Al2TaTi (space group P2/m, no. 10) was studied in EAM (force field) (remark: without LO-TO splitting), where its highest Γ-point phonon frequency equals 282 1/cm.